Calculations on gamma-magnesium hydride (Pca2₁ before geometry optimization) with LDA (remark: doubtful: it includes the strain energy of another functional's geometry) yield a ΔHf of -0.31 eV per atom. In the lab, MgH2 (rutile type, P42/mnm) shows a formation enthalpy of -74.5 kJ/mol (298 K). With SevenNet-l3i5 (machine-learned potential), we obtain for Nb3TiSe8 [C2/m] a ΔHf of -0.73 eV per atom. With r²SCAN, we obtain for zinc metasilicate [Cm] a ΔHf of -2.22 eV per atom. In the lab, ZnSiO3 (phase not stated) shows a formation enthalpy of -294.6 kcal/mol (298 K). With LDA, we obtain for tin carbide [P-6m2] (remark: doubtful: it includes the strain energy of another functional's geometry) a ΔHf of 1.59 eV per atom. Calculations on TiVN2 [R-3m] with r²SCAN yield a ΔHf of -1.59 eV per atom. With r²SCAN, we obtain for RuIn3 [P42/mnm] a ΔHf of -0.24 eV per atom. With MACE-MPA-0 (machine-learned potential), we obtain for YNb [Cm] (remark: doubtful: it relaxed to a cell whose proportions differ from the given one's by over 8%) a ΔHf of 0.26 eV per atom. With PET-OMat-S (machine-learned potential), we obtain for Ga2Al3P2As3 [Cm] a ΔHf of -0.46 eV per atom. With GGA-PBEsol, we obtain for LaGe2TaO6 [C2/m] a ΔHf of -2.28 eV per atom. With MS2, we obtain for Pb3CdSn2S6 [Cmmm] (remark: doubtful: it includes the strain energy of another functional's geometry) a ΔHf of -0.48 eV per atom. Calculations on Au3Cu3In2 [Amm2] with LDA yield a ΔHf of -0.05 eV per atom. Calculations on calcite-type indium orthoborate [R-3c] with GGA-PBEsol yield a ΔHf of -2.13 eV per atom. Calculations on GeSi9 [I-4] with AM05 (remark: doubtful: it includes the strain energy of another functional's geometry) yield a ΔHf of 0.01 eV per atom. With AM05, we obtain for Ti2NbN3 [Immm] a ΔHf of -1.84 eV per atom. Calculations on Ge9Si [I-4m2] with PET-OMAD-S (machine-learned potential) yield a ΔHf of 0.00 eV per atom. With PBE+U, we obtain for Ba4MnCoO6 [Cc] a ΔHf of -2.52 eV per atom. Calculations on Mg2SeTe [R3m] with MACE-MPA-0 (machine-learned potential) yield a ΔHf of -1.06 eV per atom. With PET-OMat-S (machine-learned potential), we obtain for AlIn3N4 [Cm] a ΔHf of -0.28 eV per atom. Calculations on TaTiN2 [P-6] with PET-OMAD-S (machine-learned potential) yield a ΔHf of -1.49 eV per atom. Calculations on HfZrSiGe [Pmma] with MACE-MPA-0 (machine-learned potential) (remark: doubtful) yield a ΔHf of -0.51 eV per atom. Calculations on BaCrNiO4 [Pmmn] with PBE+U yield a ΔHf of -2.13 eV per atom. Calculations on K2In2IClBr2 [P4mm] with GGA-PBE yield a ΔHf of -1.21 eV per atom. With PBE+U, we obtain for Eu6Zn15Al8Si [Fm-3m] a ΔHf of -0.16 eV per atom. Calculations on SZO [P4mm] with r²SCAN yield a ΔHf of -3.60 eV per atom. Experiment gives SrZrO3 (Pnma) a formation enthalpy of -3.6634 eV/atom (298 K).